Calculations on 1/3[2-1-10](0001) slip in GaN [P6_3mc] (in the shuffle set) with HSE06 on r²SCAN geometries (remark: not checked against measurements) yield an unstable SFE with both in-plane and out-of-plane relaxation of 2512 mJ/m². Calculations on slip by 1/3[-12-10] on (10-10) in CdSe [P63mc] (between atomic planes 2.51 Å apart) with HSE06 on r²SCAN geometries (remark: not checked against measurements) yield an unstable SFE with both in-plane and out-of-plane relaxation of 485 mJ/m². Calculations on 1/2[11-1](112) slip in RuAl [Pm-3m] with RPBE on r²SCAN geometries (remark: not checked against measurements) yield an unstable stacking fault energy γ_usf with relaxation only normal to the slip plane of 1140 mJ/m² and a generalized stacking fault energy (GSFE) at the end of the slip path, relaxed only normal to the fault plane of 945 mJ/m². Calculations on slip by 1/3[1-100] on (0001) in InN [P63mc] (in the glide set, under 2% compressive biaxial strain in the plane) with DFT-r2SCAN (remark: not checked against measurements) yield an unstable stacking fault energy γ_usf with relaxation only normal to the slip plane of 1559 mJ/m², a position of the unstable stacking fault as a fraction of the slip vector (normal relaxation only) of 0.5, a maximum restoring stress, relaxation along the plane normal only of 24.93 GPa and a generalized stacking fault energy (GSFE) at the end of the slip path, relaxed only normal to the fault plane of 66.8 mJ/m². With PBEsol on r²SCAN geometries, we obtain for 1/2[1-10](110) slip in TiC [Fm-3m] (under 3% tensile strain along the plane's normal, counting the work against that constant stress) (remark: not checked against measurements) an unstable stacking fault energy γ_usf with relaxation only normal to the slip plane of 2006 mJ/m². With DFT-r2SCAN, we obtain for 1/6[11-2](111) slip in C [Fd-3m] (in the glide set, under 3% compressive strain along the plane's normal, counting the work against that constant stress) (remark: not checked against measurements) an unstable stacking fault energy γ_usf with relaxation only normal to the slip plane of 6238 mJ/m², a position of the unstable stacking fault as a fraction of the slip vector (normal relaxation only) of 0.5, a maximum restoring stress, relaxation along the plane normal only of 145.92 GPa and a generalized stacking fault energy (GSFE) at the end of the slip path, relaxed only normal to the fault plane of 548 mJ/m². With PBEsol on r²SCAN geometries, we obtain for 1/6[11-2](111) slip in Ag [Fm-3m] (under 3% compressive strain along the plane's normal, counting the work against that constant stress) (remark: not checked against measurements) an unstable stacking fault energy γ_usf with relaxation only normal to the slip plane of 163 mJ/m² and a generalized stacking fault energy (GSFE) at the end of the slip path, relaxed only normal to the fault plane of 32.5 mJ/m². With HSE06 on r²SCAN geometries, we obtain for slip by 1/2[110] on (001) in ZnS [F-43m] (between atomic planes 1.35 Å apart) (remark: not checked against measurements) an unstable stacking fault energy γ_usf with relaxation only normal to the slip plane of 1946 mJ/m². With LDA on r²SCAN geometries, we obtain for 1/2[1-10](111) slip in SiC [F-43m] (in the shuffle set, under 2% compressive biaxial strain in the plane) (remark: not checked against measurements) an unstable stacking fault energy γ_usf with relaxation only normal to the slip plane of 3752 mJ/m². With PBEsol on r²SCAN geometries, we obtain for 1/2[1-10](111) slip in ZnSe [F-43m] (in the shuffle set) (remark: not checked against measurements) an unstable SFE with both in-plane and out-of-plane relaxation of 707 mJ/m². With LDA on r²SCAN geometries, we obtain for 1/2[1-10](111) slip in ZrN [Fm-3m] (remark: not checked against measurements) an unstable SFE with both in-plane and out-of-plane relaxation of 1688 mJ/m². With HSE06 on r²SCAN geometries, we obtain for slip by 1/3[-12-10] on (10-10) in CdS [P63mc] (between atomic planes 2.36 Å apart, under 2% compressive biaxial strain in the plane) (remark: not checked against measurements) an unstable stacking fault energy γ_usf with relaxation only normal to the slip plane of 528 mJ/m². With PBEsol on r²SCAN geometries, we obtain for [001](010) slip in GeO2 [P4_2/mnm] (between atomic planes 0.49 Å apart) (remark: not checked against measurements) an unstable stacking fault energy γ_usf with relaxation only normal to the slip plane of 3038 mJ/m². Calculations on slip by [001] on (110) in IrAl [Pm-3m] (under 2% compressive biaxial strain in the plane) with LDA on r²SCAN geometries (remark: not checked against measurements) yield an unstable stacking fault energy γ_usf with relaxation only normal to the slip plane of 1744 mJ/m². Calculations on [100](001) slip in CoSi2 [Fm-3m] (between atomic planes 1.29 Å apart, under 3% compressive strain along the plane's normal, counting the work against that constant stress) with DFT-r2SCAN (remark: not checked against measurements) yield an unstable SFE with both in-plane and out-of-plane relaxation of 2273 mJ/m² and a position of the unstable stacking fault as a fraction of the slip vector (normal and lateral relaxation) of 0.25. With PBEsol on r²SCAN geometries, we obtain for 1/3[2-1-10](0001) slip in InAs [P6_3mc] (in the shuffle set) (remark: not checked against measurements) an unstable stacking fault energy γ_usf with relaxation only normal to the slip plane of 746 mJ/m². Calculations on [0001](10-10) slip in Si [P6_3/mmc] (between atomic planes 2.21 Å apart) with HSE06 on r²SCAN geometries (remark: not checked against measurements) yield an unstable stacking fault energy γ_usf with relaxation only normal to the slip plane of 1553 mJ/m². Calculations on 1/6[11-2](111) slip in Pd [Fm-3m] (under 3% tensile strain along the plane's normal, counting the work against that constant stress) with PBEsol on r²SCAN geometries (remark: not checked against measurements) yield an unstable stacking fault energy γ_usf with relaxation only normal to the slip plane of 194 mJ/m² and a generalized stacking fault energy (GSFE) at the end of the slip path, relaxed only normal to the fault plane of 132 mJ/m². Calculations on 1/2[1-10](110) slip in InP [F-43m] with LDA on r²SCAN geometries (remark: not checked against measurements) yield an unstable stacking fault energy γ_usf with relaxation only normal to the slip plane of 1178 mJ/m². With DFT-r2SCAN, we obtain for 1/3[-12-10](10-10) slip in Os [P6_3/mmc] (under 3% tensile strain along the plane's normal, counting the work against that constant stress) (remark: not checked against measurements; the true top may lie between two points) an unstable SFE with both in-plane and out-of-plane relaxation of 1097 mJ/m² and a position of the unstable stacking fault as a fraction of the slip vector (normal and lateral relaxation) of 0.68. Calculations on 1/6[11-2](111) slip in Ni3Ga [Pm-3m] (between atomic planes 2.04 Å apart) with DFT-r2SCAN (remark: not checked against measurements) yield an unstable stacking fault energy γ_usf with relaxation only normal to the slip plane of 247 mJ/m², a position of the unstable stacking fault as a fraction of the slip vector (normal relaxation only) of 0.55, a maximum restoring stress, relaxation along the plane normal only of 4.85 GPa and a generalized stacking fault energy (GSFE) at the end of the slip path, relaxed only normal to the fault plane of 217 mJ/m². With DFT-r2SCAN, we obtain for 1/2[1-10](111) slip in NbC [Fm-3m] (remark: not checked against measurements) an unstable SFE with both in-plane and out-of-plane relaxation of 1602 mJ/m² and a position of the unstable stacking fault as a fraction of the slip vector (normal and lateral relaxation) of 0.28. With RPBE on r²SCAN geometries, we obtain for 1/2[110](001) slip in Ir [Fm-3m] (remark: not checked against measurements) an unstable stacking fault energy γ_usf with relaxation only normal to the slip plane of 1053 mJ/m². Calculations on 1/2[1-10](111) slip in BeTe [F-43m] (in the glide set) with DFT-r2SCAN (remark: not checked against measurements) yield an unstable stacking fault energy γ_usf with relaxation only normal to the slip plane of 2668 mJ/m², a position of the unstable stacking fault as a fraction of the slip vector (normal relaxation only) of 0.5 and a maximum restoring stress, relaxation along the plane normal only of 23.93 GPa. Calculations on 1/2[1-10](111) slip in NiSi2 [Fm-3m] (between atomic planes 1.55 Å apart) with DFT-r2SCAN (remark: not checked against measurements; the true top may lie between two points) yield an unstable SFE with both in-plane and out-of-plane relaxation of 709 mJ/m² and a position of the unstable stacking fault as a fraction of the slip vector (normal and lateral relaxation) of 0.25. With PBEsol on r²SCAN geometries, we obtain for 1/2[1-10](111) slip in BAs [F-43m] (in the shuffle set, with 2×10²⁰ free holes per cm³) (remark: not checked against measurements) an unstable stacking fault energy γ_usf with relaxation only normal to the slip plane of 2919 mJ/m². With DFT-r2SCAN, we obtain for 1/2[11-1](112) slip in NiGa [Pm-3m] (remark: not checked against measurements; the energy rises all the way to the end) an unstable stacking fault energy γ_usf with relaxation only normal to the slip plane of 725 mJ/m² and a position of the unstable stacking fault as a fraction of the slip vector (normal relaxation only) of 1. With DFT-r2SCAN, we obtain for 1/2[1-10](110) slip in AlP [F-43m] (remark: not checked against measurements) an unstable stacking fault energy γ_usf with relaxation only normal to the slip plane of 1791 mJ/m², a position of the unstable stacking fault as a fraction of the slip vector (normal relaxation only) of 0.5 and a maximum restoring stress, relaxation along the plane normal only of 15.33 GPa. With RPBE on r²SCAN geometries, we obtain for slip by [010] on (001) in NiGe [Pnma] (between atomic planes 1.00 Å apart, axes b < a < c) (remark: not checked against measurements) an unstable SFE with both in-plane and out-of-plane relaxation of 988 mJ/m². Calculations on [010](100) slip in Ga2O3 [C2/m] (between atomic planes 1.82 Å apart, axes b < c < a) with PBEsol on r²SCAN geometries (remark: not checked against measurements) yield an unstable stacking fault energy γ_usf with relaxation only normal to the slip plane of 1362 mJ/m². Calculations on 1/6[11-2](111) slip in BN [F-43m] (in the glide set, beside an intrinsic fault, as in twinning) with PBEsol on r²SCAN geometries (remark: not checked against measurements) yield an unstable stacking energy measured from the perfect lattice, with relaxation only perpendicular to the slip plane of 3673 mJ/m² and a generalized stacking fault energy (GSFE) at the end of the slip path, referenced to the perfect crystal, relaxed only normal to the fault plane of 157 mJ/m². Calculations on [001](100) slip in RuGa [Pm-3m] with LDA on r²SCAN geometries (remark: not checked against measurements) yield an unstable stacking fault energy γ_usf with relaxation only normal to the slip plane of 1332 mJ/m².